r2SCAN run on titanium iron phosphide Ti2Fe3P (P63/mmc, No. 194) finished: mass density = 6.43 g/cc, decomposition energy (negative if stable) = 63 meV/atom, cohesive energy (E_coh) = 5.01 eV per atom, Fermi-level density of states = 0.48 per eV per atom
r2SCAN run on magnesium zinc sulfide MgZn3S4 (C2, No. 5) finished: mass density = 4.08 g/cc, decomposition energy (negative if stable) = 156 meV/atom, cohesive energy (E_coh) = 3.24 eV per atom
r2SCAN run on lead zirconium oxide PbZr2O2 (I4/mmm, No. 139) finished: mass density = 8.58 g/cc, decomposition energy (negative if stable) = 106 meV/atom, cohesive energy (E_coh) = 6.25 eV per atom, Fermi-level density of states = 0.48 per eV per atom
PBEsol run on VNi3P3 (Pbam) finished: mass density = 6.27 g/cc, Fermi-level density of states = 0.42 per eV per atom
r2SCAN run on ZrTiVCrGe2 (P21/m) finished: mass density = 6.64 g/cc, decomposition energy (negative if stable) = 68 meV/atom, cohesive energy (E_coh) = 4.96 eV per atom, Fermi-level density of states = 0.57 per eV per atom
r²SCAN+rVV10 run on MgRu2Se5 (Pca21) finished: mass density = 6.82 g/cc, decomposition energy (negative if stable) = 65 meV/atom, cohesive energy (E_coh) = 4.30 eV per atom
r2SCAN run on tantalum silver silicide Ta3AgSi (C2, No. 5) finished: mass density = 13.19 g/cc, decomposition energy (negative if stable) = 127 meV/atom, cohesive energy (E_coh) = 6.54 eV per atom, Fermi-level density of states = 0.50 per eV per atom
r²SCAN+rVV10 run on Nb2SeS2 (Cmcm, No. 63) finished: mass density = 5.64 g/cc, decomposition energy (negative if stable) = 62 meV/atom, cohesive energy (E_coh) = 5.68 eV per atom, Fermi-level density of states = 0.10 per eV per atom